{"formula": "cobalt", "sg": "P6₃/mmc, hexagonal", "case": "F bound to a monovacancy, FM", "xc": "PBEsol on rescaled RPBE geometries", "remark": "not checked against measurements", "log₁₀(N_vac/N_host) for a trapped F fraction of 0.5 at T = 100 °C": -42.7, "log₁₀(N_vac/N_host) for a trapped F fraction of 0.5 at T = 400 °C": -24.2, "log₁₀(N_vac/N_host) for a trapped F fraction of 0.5 at T = 800 °C": -15.6}
{"formula": "ZrB2", "sg": "P6/mmm", "case": "F trapped at a vacancy of Zr", "xc": "r2SCAN+rVV10 on rescaled r2SCAN geometries", "remark": "not checked against measurements", "log₁₀(N_vac/N_host) for a trapped F fraction of 0.5 at T = 100 °C": -43.6, "log₁₀(N_vac/N_host) for a trapped F fraction of 0.5 at T = 400 °C": -24.8, "log₁₀(N_vac/N_host) for a trapped F fraction of 0.5 at T = 800 °C": -16.2}